At the DFT-HSE06 level, HfZrAs₂S₂ [Imm2, no. 44] shows a density of states within about 0.2 eV of the Fermi level of 0.148 states/eV per atom.

At the DFT-PBEsol level, a two-dimensional (2D) nanosheet of AuCoF₆ shows a largest spin moment on one atom of 2.824 μB.

According to DD-r2SCANH, Sn substituting for Ga (site 1 of 2) in BaGa2O4 [Cc] (1 in 8) has a theoretical gap between filled and empty levels of 2.809 eV, a net spin moment of the cell of 1 μB and a largest spin moment on one atom of 0.169 μB.

According to DFT-r2SCAN, the (100) surface of Cs2VF4 [I4/mmm] (10.6 Å film) (remark: not the ground state) has a surface energy of 0.43 J/m².

According to r2SCAN+rVV10, a neutral zirconium interstitial (Zrᵢ) in ZrTi₂N [Cmmm, no. 65] (36-atom supercell, elemental reference states) has a formation energy of 5.72 eV.

At the DFT-PBEsol level, the neutral boron vacancy (V(B)) in FeIrB [Fdd2, no. 43] (24-site supercell) shows a density of states within about 0.4 eV of the Fermi level of 0.741 states/eV per atom, a spin polarisation near the Fermi level of -32.54 %, a net spin moment of the cell of 20.11 μB and a largest spin moment on one atom of 2.646 μB.

According to r2SCAN+D4, a NaBeP(1 0 0) slab [P4/nmm, no. 129] (thickness t = 5.6 Å) has a theoretical band gap of 1.09 eV.

At the DFT-r2SCAN level, a PdCuGa(1 0 0) slab [I4mm, no. 107] (thickness t = 4.6 Å) shows a surface energy of 1.49 J/m².

At the DFT-r2SCAN level, a cadmium orthosilicate(0 0 1) slab [Fddd, no. 70] (thickness t = 11.8 Å) shows an ionization potential of 7.03 eV.

According to r2SCAN+rVV10, platinum incorporated on the nickel sublattice (Pt(Ni)) in YNi₄Zn₈ [C2/m, no. 12] (1-in-8 replacement) has a density of states within about 0.4 eV of the Fermi level of 0.476 states/eV per atom.

At the DFT-HSE06 level, HfCoSi [P4/nmm, no. 129] shows a density of states within about 0.2 eV of the Fermi level of 0.505 states/eV per atom.

According to DFT-HSE06, a Fe₃PtPd₂(1 1 0) slab [Pmmm, no. 47] (thickness t = 4.3 Å) (remark: doubtful: it includes the strain energy of another functional's geometry) has a surface energy of 1.58 J/m².

At the DFT-r2SCAN level, the neutral carbon vacancy (V(C)) (site 3 of 3) in HfTi₃Mo₄C₈ [P2/m, no. 10] (32-site supercell) shows a mean outward shift of the defect site's first shell of neighbours of 0.144 Å and a largest shift of a host atom of 0.166 Å.

At the DFT-PBEsol level, a WPt₃Ni(1 1 0) slab [C2/c, no. 15] (thickness t = 8.4 Å) shows a surface energy of 2.48 J/m².

At the GFN1-xTB (tight binding) level, Ge5Si3C6 [Cm] shows a density of states within about 0.4 eV of the Fermi level of 0.107 states/eV per atom.

At the DFT-PBEsol level, neutral hydrogen at an interstitial site (Hᵢ) in Mg₁₅Sc [P6̄m2, no. 187] (48-site supercell) shows a density of states within about 0.4 eV of the Fermi level of 0.484 states/eV per atom.

At the DFT-PBEsol level, phosphorus incorporated on the antimony sublattice (P(Sb)) (5-fold site) in LaCu₂Sb₂ [Cmme, no. 67] (1-in-12 replacement) shows a lattice constant a of 6.429 Å, a lattice constant b of 6.487 Å, a lattice constant c of 9.968 Å, a mean distance from the doped site to its 5 nearest neighbours of 2.303 Å and a change in volume per atom of -2.059 %.

According to DFT-PBEsol, Au substituting for Ni (next to 12 Al) in Ni3Al8 [C2/m] (1 in 9) has a substitution energy of 0.58 eV.

At the DFT (LDA) level, a gallium arsenate(1 1 0) slab [C222₁, no. 20] (thickness t = 15.0 Å) shows an ionization potential of 8.81 eV.

According to r2SCAN+D3(BJ), chlorine incorporated on the oxygen sublattice (Cl(O)) in AgNCO [P2₁/m, no. 11] (1-in-8 replacement) has a substitution energy of 0.31 eV.

At the DSH level, ilmenite-type CuVO₃ [R3̄, no. 148] shows a theoretical widest gap near the Fermi level of 1.639 eV and a theoretical gap between filled and empty levels of 1.639 eV.

At the DFT-PBEsol level, a Ba₅Sr₂Au₂(112̄0) slab [P3̄m1, no. 164] (thickness t = 6.7 Å) shows a work function of 2.50 eV.

At the DFT-r2SCAN level, Ba₂Zn₂GeSi [P6̄m2, no. 187] shows a theoretical band gap of 0.00 eV.

At the optB88-vdW level, a Pd₃AuSb₈(0001) slab [R3̄, no. 148] (thickness t = 11.3 Å) shows a density of states within about 0.2 eV of the Fermi level of 0.468 states/eV per atom.

At the HSEsol level, the (11-20) surface of TiCoSi4 [R-3m] (5.4 Å film) shows a work function of 4.57 eV.

At the DFT-r2SCAN level, ZnY2GeN4 [Fmm2] shows a volume of 14.8 Å³ per atom.

At the rVV10 level, a two-dimensional (2D) nanosheet of CoAlCl₆ [C2, no. 5] (N = 3 layers) shows an ionization potential of 7.02 eV.

At the PET-MAD-S 1.6 (machine-learned potential) level, strontium incorporated on the potassium sublattice (Sr(K)) in potassium tritelluride [Pnma, no. 62] (1-in-16 replacement) shows a substitution energy of -1.38 eV.

According to DFT-HSE06, NiAu5Cu6 [Cmmm] has a theoretical band gap of 0.00 eV.

At the AM05 level, Hf3Ir3Co3Al2In [Imm2] shows a density of states within about 0.4 eV of the Fermi level of 0.514 states/eV per atom, a spin polarisation near the Fermi level of 14.59 % and a largest spin moment on one atom of 0.900 μB.

According to HISS, a Pb₂Ti₃O₈(1 1 0) slab [C2/m, no. 12] (thickness t = 16.0 Å) has an electron affinity of 2.36 eV.

According to DFT-r2SCAN, a neutral Al-on-Ru antisite in RuCo2PtAl4 [Cmmm] (32-atom cell, from the pure elements) has a formation energy of 1.36 eV.